Simulation summary

Q: What does HISS give for a substitutional fluorine impurity (F_O) in an amorphous oxide of In and Zn in the atomic ratio 2:1 (3-fold O site, pre-defect bonds to In of 2.04/2.05/2.11 Å) (remark: a learned potential made the glass; not checked against measurements; one site in one model; the ion has left its site, so it's more like an interstitial near a neutral vacancy)?
A: The E$_{c}$ − ε(+/-) is -0.81 eV.